DFT results

Crystal & Space group & Theory & Hole mass in the heaviest direction [mₑ] & Holes' distance to the next band at their edge [eV] & Electrons' least distance to the next band, among the states near their edge [eV] & Holes' least distance to the next band, among the states near their edge [eV] & Distance from the electrons' edge to the other spin's [eV] & Distance from the holes' edge to the other spin's [eV] \\
\hline
LiCaFeAs2 & P21/c & DFT (r2SCAN) & 3.14 & 0.17 & 0.03 & 0.00 & 0.00 & 0.00 \\